First-principles data

gas-phase reaction e + NFBr → NF + Br⁺ + 2e; B2GP-PLYP-D3(BJ)//ωB97X-D3(BJ) (remark: not checked against measurements); thermochemical onset at 0 K: 13.01 eV